Relaxed structures from a DFT study of these cases:
- an O vacancy with 2 N in place of 2 O beside it near the interface of orthorhombic HfO2(100) on amorphous SiO2
- an O vacancy near the interface of orthorhombic HfO2(100) on amorphous SiO2

They can include metastable forms and reference structures, such as a clean host or a free molecule. Learned potentials proposed many of the starting structures, and made any amorphous part.

A periodic cell (Hf50N2O171Si37, charge +2), relaxed in r2SCAN:
260
Lattice="11.2608 0 0 0.0512 11.2991 0 0 0 25.829" pbc="T T T"
O 6.654 1.07 0.126
O 2.822 5.99 0.169
O 4.891 7.624 0.207
O 9.219 1.894 0.294
O 0.273 6.732 0.327
O 7.189 8.822 0.266
O 4.801 4.111 0.422
O 2.396 10.886 0.351
Hf 2.369 1.811 0.899
Hf 9.027 4.095 0.923
Hf 1.037 4.911 0.87
Hf 3.498 9.264 1.031
Hf 11.21 8.568 1.144
Hf 6.76 10.674 1.219
Hf 5.843 2.769 1.337
Hf 4.58 5.854 1.262
Hf 10.394 0.591 1.388
Hf 8.159 7.368 1.389
O 8.714 10.678 1.732
O 4.185 1.571 1.768
O 10.821 3.678 1.819
O 6.511 6.166 1.872
O 1.807 8.405 1.875
O 0.908 1.08 2.419
O 7.639 3.308 2.407
O 1.987 3.388 2.402
O 5.292 10.048 2.391
O 9.861 7.89 2.531
O 8.818 5.574 2.576
O 4.116 7.884 2.636
O 10.967 10.175 2.646
O 6.437 1.002 2.711
O 3.221 5.566 2.675
O 5.265 3.953 3.044
O 0.696 6.089 2.954
O 7.445 8.598 3.009
O 2.982 10.667 3.02
O 9.735 1.594 3.098
Hf 4.56 0.499 3.57
Hf 0.229 2.826 3.567
Hf 6.992 5.08 3.619
Hf 2.371 7.285 3.575
Hf 9.2 9.648 3.668
Hf 5.59 8.551 3.938
Hf 1.226 10.823 3.944
Hf 7.893 1.795 3.981
Hf 3.383 4.043 3.987
Hf 10.237 6.263 3.98
O 3.446 1.942 4.461
O 10.261 4.199 4.51
O 5.774 6.489 4.491
O 1.213 8.735 4.503
O 8.032 11.037 4.527
O 0.475 1.271 5
O 7.241 3.543 5.044
O 9.487 8.062 5.024
O 5.011 10.31 5.021
O 2.698 5.795 5.108
O 1.624 3.528 5.2
O 8.392 5.793 5.223
O 3.878 8.047 5.243
O 10.625 10.325 5.236
O 6.113 1.286 5.299
O 4.618 4.236 5.72
O 0.125 6.498 5.727
O 6.869 8.781 5.717
O 2.416 11.028 5.719
O 9.089 2.006 5.751
Hf 2.254 1.78 6.229
Hf 4.52 6.313 6.231
Hf 11.274 8.585 6.218
Hf 6.801 10.845 6.248
Hf 9.036 4.059 6.255
Hf 10.275 0.605 6.567
Hf 5.821 2.864 6.612
Hf 1.32 5.103 6.614
Hf 8.043 7.384 6.564
Hf 3.614 9.64 6.579
O 4.067 1.748 7.207
O 10.848 3.963 7.174
O 6.346 6.21 7.151
O 1.854 8.551 7.157
O 8.597 10.77 7.176
O 0.782 1.115 7.572
O 9.799 7.922 7.599
O 7.581 3.428 7.702
O 3.101 5.631 7.665
O 5.365 10.203 7.679
O 4.245 7.924 7.833
O 10.951 10.136 7.814
O 6.466 1.148 7.933
O 1.945 3.357 7.886
O 8.715 5.66 7.874
O 0.713 6.27 8.342
O 9.699 1.732 8.399
O 5.233 3.947 8.408
O 7.454 8.503 8.4
O 3.031 10.767 8.368
Hf 2.427 7.416 8.787
Hf 4.681 0.639 8.9
Hf 0.142 2.854 8.876
Hf 6.888 5.215 8.896
Hf 9.161 9.664 8.868
Hf 1.166 10.78 9.104
Hf 10.13 6.425 9.177
Hf 7.867 1.913 9.286
Hf 3.424 3.99 9.257
Hf 5.631 8.671 9.263
O 5.685 6.612 9.825
O 1.208 8.706 9.797
O 10.391 4.404 9.9
O 3.504 1.927 9.997
O 8.168 11.18 9.971
O 0.563 1.218 10.085
O 2.651 5.783 10.17
O 9.597 8.106 10.177
O 4.996 10.448 10.337
O 7.27 3.699 10.377
O 8.304 5.951 10.44
O 3.787 8.207 10.42
O 10.618 10.327 10.375
O 1.584 3.46 10.519
O 6.141 1.47 10.572
O 4.583 4.306 10.996
O 2.124 10.847 11.011
O 9.157 2.215 11.055
O 6.808 8.915 11.083
O 0.083 6.609 11.193
Hf 9.015 4.254 11.45
Hf 4.247 6.414 11.398
Hf 2.114 1.518 11.463
Hf 0.057 8.66 11.481
Hf 1.231 5.084 11.644
Hf 6.728 10.981 11.646
Hf 9.936 0.441 11.655
Hf 5.899 3.061 12.033
Hf 7.856 7.431 11.956
Hf 3.568 9.695 11.964
O 5.915 6.234 12.525
O 0.234 1.517 12.595
O 10.853 4.1 12.608
O 9.437 8.419 12.629
O 8.415 11.132 12.627
O 2.756 5.694 12.758
O 3.348 0.613 12.912
O 5.981 1.241 13.031
O 8.73 5.726 12.96
N 1.915 8.661 12.968
O 10.888 10.305 12.985
N 3.318 7.988 13.063
O 5.224 10.267 13.128
O 1.875 3.282 13.203
O 7.654 3.582 13.151
Si 0.275 2.882 13.436
O 4.465 3.268 13.431
Si 4.753 0.452 13.761
O 7.137 7.882 13.825
Si 9.925 9.328 13.895
Si 6.089 6.719 14.131
Si 8.091 4.832 14.185
Si 3.16 3.562 14.314
Si 3.182 6.504 14.297
O 11.037 8.337 14.543
Si 1.364 8.54 14.676
O 4.686 6.916 14.832
O 10.995 2.764 14.89
O 6.763 5.436 14.856
O 3.1 4.979 15.008
O 1.97 7.137 15.147
O 8.921 9.656 15.097
O 4.657 0.686 15.358
O 2.784 2.41 15.395
O 9.147 4.795 15.395
O 0.274 0.382 15.868
O 1.627 9.569 15.915
Si 10.944 1.824 16.208
Si 4.003 1.868 16.318
O 9.38 7.307 16.362
O 4.968 3.174 16.459
O 9.393 1.631 16.582
Si 9.11 8.902 16.554
Si 9.466 5.733 16.715
Si 0.576 10.406 16.846
O 7.396 3.127 17.238
O 10.462 9.582 17.166
O 10.863 5.119 17.261
O 0.491 2.618 17.352
O 7.751 9.145 17.42
Si 5.932 3.619 17.688
O 3.561 1.419 17.808
Si 8.576 2.231 17.843
O 8.48 5.506 17.944
O 5.968 5.182 18.135
Si 11.036 3.801 18.207
O 1.105 10.982 18.271
O 7.932 1.024 18.69
O 9.623 3.142 18.695
Si 7.269 5.795 18.94
Si 7.08 8.896 18.902
O 5.474 2.737 18.96
O 5.465 9.012 19.168
Si 4.178 1.831 19.277
O 7.347 7.358 19.279
O 0.697 4.164 19.45
O 1.24 6.796 19.668
Si 0.41 10.823 19.748
O 10.144 11.294 19.658
Si 8.509 0.095 19.883
O 7.834 9.949 19.878
O 4.639 0.489 20.025
O 0.463 9.25 20.024
O 7.446 5.025 20.343
O 3.038 8.668 20.335
O 3.246 2.632 20.352
Si 1.172 5.353 20.401
Si 1.508 8.149 20.524
Si 4.646 8.724 20.561
O 2.659 5.089 20.943
O 1.06 0.34 20.961
O 5.098 4.254 21.174
O 8.236 0.848 21.272
O 5.138 7.37 21.311
Si 3.574 3.858 21.399
Si 4.69 0.144 21.612
Si 6.599 4.561 21.636
O 5.024 9.866 21.649
O 0.174 5.448 21.678
O 1.072 7.877 22.068
O 7.299 3.219 22.181
O 3.289 0.444 22.317
Si 7.329 1.62 22.334
Si 1.697 0.612 22.422
O 5.833 1.013 22.351
O 6.481 5.711 22.783
Si 0.423 6.578 22.809
Si 5.435 6.951 22.849
O 1.376 2.087 23.032
O 3.378 3.622 22.998
O 4.06 6.622 23.634
O 10.316 6.755 23.647
O 1.224 10.866 23.574
O 6.139 8.157 23.71
O 8.068 1.365 23.76
O 1.563 6.16 23.865
Si 2.472 2.79 24.046
Si 2.789 6.906 24.626
O 3.261 1.687 24.912
O 2.608 8.439 25.124
Si 7.858 1.906 25.231
Si 10.089 6.415 25.225
Si 5.83 8.645 25.197
Si 1.111 11.05 25.161
O 1.825 3.535 25.411
O 10.576 4.752 25.459
O 7.364 3.406 25.597
O 5.157 10.074 25.584
O 0.546 1.213 25.71
O 8.548 5.872 25.796
O 9.592 7.966 25.816
O 11.123 10.212 25.812

A periodic cell (Hf50N2O171Si37, charge +1, net moment 1 μB), relaxed in r2SCAN:
260
Lattice="11.2608 0 0 0.0512 11.2991 0 0 0 25.829" pbc="T T T"
O 9.613 7.992 0.001
O 11.133 10.239 0.016
O 6.674 1.092 0.128
O 2.842 6.022 0.177
O 4.907 7.651 0.221
O 9.241 1.915 0.292
O 0.299 6.767 0.33
O 7.207 8.851 0.267
O 4.828 4.145 0.414
O 2.416 10.919 0.38
Hf 2.383 1.845 0.929
Hf 9.047 4.122 0.932
Hf 1.059 4.952 0.912
Hf 3.52 9.299 1.068
Hf 11.227 8.592 1.169
Hf 6.778 10.701 1.232
Hf 5.857 2.797 1.338
Hf 4.597 5.877 1.278
Hf 10.404 0.622 1.413
Hf 8.173 7.394 1.397
O 8.731 10.708 1.738
O 4.203 1.601 1.775
O 10.84 3.694 1.823
O 6.53 6.194 1.87
O 1.826 8.428 1.884
O 0.927 1.102 2.436
O 7.652 3.33 2.405
O 2 3.411 2.414
O 5.303 10.064 2.39
O 9.874 7.913 2.545
O 8.837 5.597 2.569
O 6.447 1.024 2.71
O 3.217 5.583 2.67
O 4.128 7.9 2.65
O 10.979 10.201 2.66
O 0.707 6.112 2.947
O 5.277 3.992 3.032
O 7.462 8.627 3.004
O 3 10.684 3.017
O 9.748 1.623 3.105
Hf 4.576 0.522 3.584
Hf 0.247 2.851 3.584
Hf 7.012 5.107 3.624
Hf 2.389 7.305 3.596
Hf 9.217 9.674 3.687
Hf 5.611 8.569 3.95
Hf 7.901 1.819 3.99
Hf 3.402 4.07 4
Hf 10.249 6.292 3.991
Hf 1.244 10.848 3.959
O 3.459 1.97 4.45
O 10.276 4.228 4.499
O 5.786 6.505 4.482
O 1.23 8.759 4.502
O 8.044 11.063 4.517
O 0.489 1.298 5.006
O 7.251 3.569 5.042
O 9.506 8.092 5.038
O 5.023 10.328 5.013
O 2.715 5.817 5.109
O 1.643 3.553 5.198
O 8.411 5.823 5.206
O 10.65 10.351 5.238
O 6.132 1.305 5.295
O 3.912 8.058 5.26
O 9.104 2.033 5.741
O 4.633 4.259 5.72
O 0.138 6.523 5.72
O 6.893 8.803 5.693
O 2.435 11.054 5.711
Hf 2.273 1.811 6.242
Hf 9.056 4.084 6.249
Hf 0.038 8.611 6.237
Hf 4.547 6.328 6.254
Hf 6.811 10.865 6.255
Hf 10.291 0.638 6.573
Hf 5.836 2.882 6.627
Hf 1.332 5.13 6.624
Hf 8.067 7.42 6.572
Hf 3.62 9.657 6.591
O 10.866 3.969 7.145
O 6.384 6.226 7.129
O 1.885 8.532 7.129
O 8.62 10.801 7.147
O 4.091 1.764 7.17
O 0.804 1.147 7.575
O 9.831 7.951 7.625
O 7.623 3.431 7.697
O 3.114 5.667 7.661
O 5.374 10.225 7.651
O 8.752 5.682 7.84
O 10.968 10.176 7.802
O 6.47 1.182 7.936
O 1.951 3.404 7.888
O 4.257 7.953 7.882
O 0.722 6.284 8.333
O 7.468 8.569 8.336
O 3.029 10.791 8.336
O 9.714 1.74 8.404
O 5.274 3.976 8.397
Hf 2.442 7.425 8.814
Hf 4.686 0.652 8.898
Hf 0.15 2.901 8.891
Hf 6.968 5.188 8.867
Hf 9.165 9.713 8.868
Hf 1.166 10.851 9.095
Hf 10.14 6.447 9.196
Hf 7.887 1.906 9.314
Hf 3.442 4.055 9.257
Hf 5.68 8.692 9.276
O 1.237 8.773 9.712
O 10.317 4.372 9.829
O 5.883 6.655 9.77
O 3.488 1.973 9.885
O 8.106 11.184 9.885
O 0.555 1.282 10.102
O 2.572 5.803 10.217
O 9.471 8.139 10.208
O 5.004 10.434 10.279
O 7.277 3.703 10.408
O 8.37 5.934 10.433
O 10.632 10.376 10.372
O 3.869 8.101 10.548
O 6.13 1.461 10.606
O 1.587 3.561 10.602
O 2.242 10.993 10.937
O 9.165 2.22 11.1
O 4.554 4.136 11.082
O 11.274 6.564 11.101
O 6.872 8.932 11.055
Hf 4.455 6.201 11.194
Hf 2.178 1.649 11.422
Hf 9.059 4.261 11.466
Hf 0.098 8.65 11.457
Hf 6.712 10.956 11.642
Hf 10.036 0.474 11.711
Hf 1.343 5.262 11.741
Hf 8.05 7.503 11.885
Hf 3.413 9.685 11.884
Hf 5.967 3.009 12.099
O 6.099 6.218 12.4
N 1.732 8.671 12.527
O 8.427 11.146 12.523
O 0.359 1.62 12.609
O 10.914 4.18 12.616
O 9.682 8.308 12.793
O 3.418 0.955 12.887
O 2.923 6.065 12.858
O 8.772 5.765 12.963
O 5.109 10.295 13.045
O 6.045 1.215 13.109
O 10.872 10.425 13.053
O 7.678 3.627 13.208
O 1.953 3.507 13.29
Si 0.364 2.985 13.445
O 4.612 3.372 13.565
Si 4.728 0.464 13.732
O 7.17 8.02 13.688
N 2.457 9.278 13.654
Si 6.14 6.841 13.941
Si 10.133 9.332 13.998
Si 8.075 4.923 14.185
Si 3.263 3.549 14.381
Si 3.238 6.397 14.461
O 4.663 7.163 14.489
O 6.754 5.615 14.819
O 0.054 8.581 14.796
O 11.081 2.772 14.895
Si 1.647 8.72 15.04
O 9.019 9.631 15.126
O 3.239 4.948 15.158
O 2.13 7.188 15.283
O 4.633 0.621 15.354
O 2.821 2.4 15.431
O 9.105 4.852 15.421
O 0.382 0.349 15.93
Si 11.043 1.812 16.198
Si 4.035 1.802 16.335
O 9.465 7.34 16.427
O 1.778 9.53 16.45
O 5.026 3.093 16.48
O 9.483 1.617 16.561
Si 9.155 8.935 16.603
Si 9.489 5.757 16.738
Si 0.588 10.46 17.045
O 7.457 3.098 17.243
O 10.885 5.107 17.244
O 0.56 2.635 17.348
O 10.435 9.672 17.307
O 7.754 9.14 17.425
Si 5.989 3.564 17.698
O 3.601 1.384 17.839
Si 8.646 2.192 17.817
O 8.528 5.518 17.988
O 6.009 5.135 18.123
Si 11.072 3.796 18.197
O 1 11.194 18.429
O 7.993 0.968 18.633
O 9.674 3.107 18.689
Si 7.282 5.782 18.946
Si 7.056 8.892 18.891
O 5.526 2.707 18.986
O 5.443 9.031 19.168
Si 4.208 1.829 19.303
O 7.297 7.349 19.265
O 0.703 4.196 19.453
O 1.245 6.832 19.682
Si 8.441 0.088 19.912
O 7.787 9.935 19.893
Si 0.357 10.886 19.886
O 10.077 11.272 19.887
O 0.496 9.301 20.045
O 4.661 0.507 20.086
O 3.271 2.657 20.354
O 7.459 5.034 20.363
Si 1.17 5.383 20.409
O 3.047 8.694 20.363
Si 1.518 8.182 20.543
Si 4.653 8.755 20.58
O 2.655 5.108 20.952
O 1.01 0.408 21.073
O 8.057 0.893 21.236
O 5.095 4.311 21.162
O 5.153 7.401 21.321
Si 3.581 3.886 21.405
Si 4.678 0.163 21.674
Si 6.591 4.599 21.652
O 0.176 5.479 21.687
O 5.034 9.887 21.68
O 1.072 7.908 22.082
O 7.252 3.255 22.232
O 3.268 0.447 22.351
Si 7.263 1.657 22.379
Si 1.688 0.654 22.506
O 5.768 1.054 22.464
O 6.485 5.75 22.795
Si 0.434 6.605 22.825
Si 5.441 6.992 22.864
O 3.401 3.645 23.005
O 1.388 2.135 23.098
O 4.066 6.661 23.64
O 1.222 10.888 23.628
O 10.328 6.78 23.66
O 6.149 8.194 23.721
O 8.078 1.389 23.758
O 1.583 6.191 23.869
Si 2.506 2.836 24.087
Si 2.8 6.945 24.643
O 3.294 1.726 24.939
O 2.624 8.477 25.136
Si 7.879 1.928 25.238
Si 10.11 6.442 25.242
Si 5.84 8.676 25.213
Si 1.123 11.076 25.212
O 1.858 3.576 25.445
O 10.603 4.785 25.478
O 7.387 3.43 25.595
O 5.169 10.105 25.594
O 0.564 1.245 25.738
O 8.567 5.898 25.797

A periodic cell (Hf50N2O171Si37), relaxed in r2SCAN:
260
Lattice="11.2608 0 0 0.0512 11.2991 0 0 0 25.829" pbc="T T T"
O 11.147 10.231 -0.001
O 6.688 1.094 0.134
O 2.85 6.014 0.159
O 4.911 7.657 0.226
O 9.255 1.934 0.321
O 0.316 6.773 0.317
O 7.217 8.857 0.267
O 4.839 4.15 0.401
O 2.42 10.918 0.363
Hf 2.381 1.841 0.929
Hf 9.054 4.133 0.949
Hf 1.071 4.96 0.929
Hf 3.524 9.306 1.074
Hf 11.232 8.594 1.168
Hf 6.787 10.703 1.245
Hf 5.861 2.807 1.341
Hf 4.603 5.876 1.28
Hf 10.417 0.621 1.417
Hf 8.18 7.399 1.397
O 8.742 10.717 1.734
O 4.206 1.61 1.765
O 10.846 3.714 1.838
O 6.541 6.198 1.86
O 1.831 8.437 1.877
O 0.932 1.107 2.428
O 7.654 3.338 2.409
O 2.001 3.409 2.414
O 5.3 10.07 2.389
O 9.874 7.922 2.54
O 3.195 5.585 2.642
O 8.841 5.608 2.577
O 6.45 1.032 2.713
O 4.128 7.905 2.655
O 10.985 10.205 2.664
O 0.701 6.132 2.942
O 5.274 4.02 3.014
O 7.462 8.648 2.993
O 3.001 10.697 3.008
O 9.756 1.631 3.105
Hf 4.581 0.53 3.59
Hf 0.246 2.86 3.599
Hf 7.017 5.12 3.634
Hf 2.39 7.314 3.6
Hf 9.221 9.68 3.699
Hf 7.911 1.827 4.003
Hf 3.401 4.081 3.997
Hf 10.252 6.304 4.008
Hf 5.613 8.58 3.96
Hf 1.251 10.856 3.97
O 3.47 1.983 4.447
O 10.289 4.244 4.515
O 5.788 6.52 4.464
O 1.241 8.771 4.507
O 8.051 11.074 4.519
O 0.495 1.305 5.002
O 7.257 3.578 5.038
O 9.509 8.102 5.036
O 5.024 10.341 5.015
O 2.716 5.821 5.077
O 1.649 3.562 5.202
O 8.416 5.832 5.212
O 6.135 1.316 5.294
O 3.908 8.071 5.269
O 10.661 10.361 5.256
O 9.116 2.047 5.745
O 4.641 4.269 5.706
O 0.156 6.548 5.727
O 6.896 8.815 5.685
O 2.446 11.069 5.71
Hf 2.285 1.821 6.252
Hf 9.054 4.104 6.282
Hf 4.535 6.337 6.258
Hf 0.048 8.631 6.257
Hf 6.806 10.876 6.276
Hf 10.295 0.65 6.596
Hf 5.837 2.89 6.632
Hf 1.344 5.146 6.636
Hf 8.059 7.431 6.587
Hf 3.624 9.671 6.616
O 6.374 6.236 7.114
O 8.622 10.806 7.149
O 4.092 1.787 7.193
O 10.87 4.001 7.175
O 1.868 8.58 7.174
O 0.814 1.165 7.57
O 3.106 5.699 7.606
O 9.836 7.971 7.613
O 7.607 3.452 7.689
O 5.378 10.224 7.658
O 6.473 1.186 7.923
O 1.975 3.408 7.882
O 8.737 5.705 7.851
O 4.228 7.983 7.892
O 10.966 10.2 7.855
O 7.45 8.553 8.339
O 3.042 10.815 8.349
O 9.72 1.773 8.396
O 5.262 3.976 8.405
O 0.742 6.305 8.361
Hf 4.696 0.648 8.946
Hf 0.189 2.886 8.9
Hf 6.902 5.243 8.91
Hf 2.466 7.431 8.855
Hf 9.165 9.735 8.902
Hf 1.201 10.836 9.147
Hf 10.136 6.512 9.188
Hf 7.887 1.928 9.299
Hf 3.47 3.917 9.313
Hf 5.663 8.654 9.313
O 5.677 6.613 9.726
O 1.287 8.788 9.816
O 10.469 4.462 9.915
O 8.114 11.193 9.884
O 3.534 1.938 9.971
O 0.545 1.251 10.088
O 2.76 5.762 10.102
O 9.435 8.17 10.172
O 5.006 10.434 10.312
O 7.29 3.717 10.37
O 8.408 5.917 10.394
O 1.635 3.449 10.514
O 10.659 10.357 10.463
O 6.168 1.464 10.573
O 3.8 8.148 10.652
O 6.887 8.93 11.006
O 2.204 10.904 11.013
O 9.146 2.24 11.069
O 4.606 4.256 11.071
O 0.054 6.809 11.053
Hf 1.165 5.23 11.397
Hf 9.059 4.255 11.49
Hf 1.993 1.6 11.643
Hf 4.28 6.313 11.584
Hf 0.25 8.818 11.62
Hf 6.769 10.948 11.637
Hf 10.077 0.542 11.763
Hf 8.095 7.491 11.788
Hf 5.953 3.026 12.027
Hf 3.494 9.717 12.04
O 6.293 6.178 12.172
O 10.93 4.159 12.508
O 0.33 1.462 12.608
O 8.432 11.175 12.563
N 2.489 5.926 12.686
O 9.701 8.309 12.696
O 3.374 0.665 12.974
O 6.032 1.193 13.032
O 8.792 5.766 12.976
N 1.907 8.984 13.038
O 10.828 10.368 13.117
O 7.569 3.695 13.188
O 5.176 10.24 13.16
O 1.951 3.238 13.348
O 4.56 7.435 13.37
O 4.58 3.188 13.497
Si 6.077 6.99 13.631
O 7.229 8.08 13.558
Si 4.786 0.449 13.77
Si 0.427 3.744 13.882
Si 10.023 9.264 13.985
Si 7.901 5.031 14.146
Si 3.282 3.45 14.361
Si 2.23 5.922 14.358
O 0.781 5.141 14.619
O 6.546 5.793 14.664
O 11.181 8.4 14.731
Si 1.529 8.663 14.687
O 10.848 2.751 14.783
O 3.313 4.911 15.03
O 8.943 9.588 15.132
O 2.243 7.295 15.172
O 4.768 0.66 15.392
O 2.884 2.361 15.501
O 8.835 4.9 15.461
O 0.273 0.393 15.833
O 1.752 9.65 15.998
Si 10.917 1.837 16.104
Si 4.116 1.808 16.379
O 5.052 3.139 16.544
O 9.388 7.328 16.468
O 9.391 1.605 16.579
Si 9.159 8.926 16.614
Si 9.386 5.745 16.748
Si 0.622 10.459 16.846
O 0.494 2.639 17.241
O 10.789 5.069 17.192
O 10.508 9.631 17.209
O 7.458 3.146 17.338
O 7.807 9.19 17.503
Si 5.99 3.615 17.772
O 3.686 1.357 17.877
Si 8.624 2.193 17.866
Si 11.047 3.781 18.147
O 8.531 5.522 18.08
O 6.004 5.186 18.206
O 1.106 11.086 18.279
O 7.966 0.983 18.704
O 9.693 3.073 18.724
Si 7.289 5.811 19.026
Si 7.116 8.92 18.963
O 5.54 2.748 19.057
O 5.497 9.052 19.219
Si 4.255 1.819 19.344
O 7.349 7.379 19.346
O 0.724 4.196 19.372
O 1.259 6.812 19.647
O 10.115 -0.001 19.748
Si 0.445 10.865 19.754
Si 8.531 0.1 19.933
O 0.529 9.284 19.982
O 7.86 9.952 19.973
O 4.731 0.5 20.12
O 3.287 2.623 20.387
O 7.46 5.047 20.433
Si 1.179 5.361 20.364
O 3.073 8.649 20.356
Si 1.53 8.161 20.509
Si 4.675 8.73 20.601
O 2.663 5.083 20.909
O 1.106 0.358 20.98
O 5.097 4.296 21.22
O 8.232 0.897 21.291
O 5.189 7.376 21.334
Si 3.576 3.873 21.419
Si 4.722 0.14 21.701
Si 6.594 4.576 21.707
O 0.194 5.457 21.652
O 5.012 9.855 21.721
O 1.049 7.896 22.04
O 7.266 3.221 22.252
O 3.311 0.472 22.363
Si 7.346 1.624 22.398
Si 1.716 0.637 22.452
O 5.871 0.972 22.471
Si 0.437 6.587 22.796
O 6.49 5.723 22.853
Si 5.458 6.978 22.886
O 1.384 2.115 23.049
O 3.36 3.662 23.016
O 4.071 6.664 23.638
O 10.335 6.753 23.643
O 1.237 10.889 23.593
O 6.164 8.186 23.733
O 8.138 1.383 23.793
O 1.593 6.199 23.839
Si 2.47 2.824 24.079
Si 2.801 6.947 24.636
O 3.27 1.719 24.923
O 2.631 8.478 25.128
Si 10.123 6.439 25.236
Si 5.847 8.68 25.222
Si 1.132 11.073 25.185
Si 7.899 1.934 25.262
O 1.836 3.568 25.441
O 10.613 4.788 25.488
O 7.398 3.435 25.599
O 5.177 10.11 25.593
O 0.564 1.237 25.719
O 8.577 5.9 25.796
O 9.623 7.99 25.818
